{"compound": "KCdSb", "space_group": "P4/nmm", "system": "-1% biaxial strain in the (001) plane", "method": "DFT-LDA", "strain energy [meV/atom]": 1.266, "avg. in-plane stress (+ = tension) [GPa]": -0.680}